First-principles data

crystal	case	theory	remark	lower bound on the lowest principal static permittivity	middle principal static permittivity	highest principal static permittivity
NaTaO3 (perovskite)	(001) film, +2% biaxial strain, Amm2, pseudocubic a ≤ b, single domain at 0 K, fixed strain	DFT (LDA)	the same calculation in r2SCAN+rVV10 missed its lab check; a very soft mode makes the permittivity uncertain normal to the film; the cell is polar, so this may be a frozen ferroelectric's response; its symmetry isn't settled; the soft mode is very sensitive to the pseudopotentials	73.0	265	560